* MoPtS3Se (Pm), sheet, 3 layers: rVV10 net magnetization 0.00 Bohr magnetons per atom